DFT results

formula; symmetry; case; method; cell volume per atom [Å³/atom]
AgCdHgBSe4; I-4; +2% uniaxial strain along [100]; HSE; 24.1
Cd2HgSnTe4; P1, No. 1; -; r²SCAN; 34.2
Pt2In; P63/mmc; +1% biaxial strain in the (0001) plane; r²SCAN; 17.1
Ti3MoAl2; P-3m1; +0.75% uniaxial strain along [0001]; MS-B86bl; 16.2